Calculated properties

| crystal | case | theory | Bader charge of Pd (ground state) [e] | Bader charge of Pd (with the core hole, counting its charge) [e] |
|---|---|---|---|---|
| bare Pd(111) | surface Pd atom (bonded to 9 Pd, and to C of the adsorbate; 0.1 Å above the adsorbate-free surface's top heavy atom) beside intact adsorbed hexafluoroacetylacetone (enol), coverage 0.95 per nm² | r2SCAN on r2SCAN+rVV10 geometries | 0.06 | 0.24 |